monoclinic MgSbTe₂Br (C2/m, #12) | DFT-LDA | me*: 0.19 m_e